formula & symmetry & case & theory & remark & result \\
\hline
AlPt & P2$_1$3 & freestanding (111) thin film (t = 1.69 nm), asymmetric slab of 24 atomic layers, Pt-terminated top surface cut 0.87 Å above the next Al layer, T = 300 K, transport along [1$\bar{2}$1] & RPBE on rescaled r2SCAN geometries & not checked against measurements & width-normalized ballistic conductance at ΔE$_F$ = -0.2 eV 4.41 G₀/nm; width-normalized ballistic conductance at ΔE$_F$ = -0.1 eV 5.29 G₀/nm; width-normalized ballistic conductance at ΔE$_F$ = +0.1 eV 4.14 G₀/nm; width-normalized ballistic conductance at ΔE$_F$ = +0.2 eV 4.00 G₀/nm \\
hydroxylated m-ZrO$_2$($\bar{1}$11) surface (4.5 bridging OH/nm²) & - & reaction C4H12NOSi* + H* → C4H13NOSi at a full inhibitor layer of bis(dimethylamino)dimethylsilane (bound by SiMe2(NMe2)2 + H* → SiC4H12N* + C2H7N; 2.3 per nm²), cell footprint 1.33 nm² & r2SCAN+rVV10 & this method missed its lab check on layers' densities and losses & activation energy barrier 0.75 eV; ΔE$_{rxn}$ (adsorbed products) 0.75 eV; reaction energy after desorption of the gaseous product 2.51 eV; desorption energy of the gaseous by-product 1.76 eV \\
substitutional Pd at the Sc site 0.2 Å below the Al/Sc-terminated Al$_3$Sc(111) surface & - & - & RPBE on rescaled rev-vdW-DF2 geometries & the same calculation in rev-vdW-DF2 missed its lab check on pure metals & Pd-for-Sc substitution energy vs. solid palladium and scandium 0.44 eV; impurity segregation energy, E(this site) − E(same site type 4.9 Å deep) -0.62 eV \\
Pd2Al3 & P-3m1 & interstitial Cl & LAK + defect scattering theory & not checked against measurements; a host atom left its site as it relaxed & orientationally averaged specific residual resistivity (dilute limit) 32.1 μΩ cm per at.% \\
amorphous Al$_2$O$_3$ bearing 7.2 fluorine atoms per square nanometer & - & surface O atom (bonded to 3 Al; 3.7 Å below the adsorbate-free surface's top heavy atom) beside reacted GaMe3 (split into C2H6Ga (on F) and CH3 (on Al)), surface concentration Γ = 0.90 nm⁻² & HSE06 ΔSCF on r2SCAN+rVV10 geometries & its lab check passed, but had no case like this; one small patch, and a learned potential made the glass; the surface is metastable, as it has a lower form; other products may be lower & E$_B$(O 1s) (adsorbate-free surface E$_{vac}$ = 0, calibrated to one experimental line) 537.42 eV; oxygen 1s core-electron binding energy shift (ΔCEBE) from the same level in the substrate -0.29 eV \\
gas-phase negative ion formation via e⁻ + MoOCl$_4$ → MoOCl$_3$⁻ + Cl & - & - & r2SCAN-D4//ωB97X-D3(BJ) & not checked against measurements & 0 K thermochemical threshold energy -0.48 eV \\
Ti segregated to the coincidence interface between Mo(001) and TiN(001) & - & solute replacing the most open Mo atom, one per 0.79 nm², 8:9 surface-cell coincidence, 45° rotation, strain on TiN -0.7% and -0.7% & r²SCAN & not checked against measurements; an idealized interface, with no sites tried inside the TiN & dopant or impurity segregation energy, bulk Mo substitutional site as zero (negative if trapped) -0.25 eV \\
gaseous AlH3(PH3)⁻ & - & doublet, in loosely held pieces, anion of: trihydrido(phosphine)aluminium & ωB97X-D3(BJ) & - & ZPE correction 1.109 eV; harmonic frequency of the softest vibrational mode 27 cm^-1; highest ν$_{harm}$ 2444 cm^-1 \\
aqueous cleavage of the Si-O bond of Si(OH)-O at a corner of the prism Si6O9, on the edge between its two triangles, whose other corners bear H (a cluster model of SiO2) by water (helped by H3PO4) & - & 3 additional explicit water molecules, 1 M etchant, associative mechanism & ωB97M-V/SMD//B3LYP-D4 & this method missed its lab check & effective activation Gibbs energy at 25 °C (maximum rise above the lowest preceding minimum, reactants included) 102.6 kJ/mol; common logarithm of the transition-state theory (TST) rate per bond per second in 1 molar etchant at 25 °C -5.2; log k$_2$ (Eyring, per bond, k$_2$ in M⁻¹ s⁻¹, 25 °C, infinite dilution) -5.2 \\
interstitial of Ni within the atomic layer of free-standing single-layer InSe & - & - & rev-vdW-DF2 & not checked against measurements & defect formation energy in the neutral charge state, with the Ni chemical potential set by fcc Ni 0.96 eV \\
the reaction cyclo[CH(CH3)CH2CH2CH2CH2]* → cyclo[C(CH3)CH2CH2CH2CH2]* + H* on Si-terminated PtSi(011) (axes b < a < c) & - & - & RPBE//rev-vdW-DF2 & further bonds break past the saddle; the reactant is unbound in this method, so this means little & forward barrier E$_a$,fwd, referenced to the adsorbed reactant 1.00 eV \\
MoOBr adsorbed on the Mo(110) surface & - & - & RPBE//rev-vdW-DF2 & the same calculation in rev-vdW-DF2 missed its lab check on binding energies & adsorption Gibbs free energy ΔG$_{ads}$(T, p) at T = 200 °C and p = 10 Pa, harmonic approximation -3.12 eV; adsorption Gibbs free energy ΔG$_{ads}$(T, p) at T = 300 °C and p = 10 Pa, harmonic approximation -2.82 eV; adsorption Gibbs free energy ΔG$_{ads}$(T, p) at T = 400 °C and p = 10 Pa, harmonic approximation -2.53 eV \\